Calculations on Cs2Au2HfSe3S (P1) (on the lattice of Cs2Ag2HfSe3S) with ωB97X yield a calculated smallest direct gap of 6.634 eV.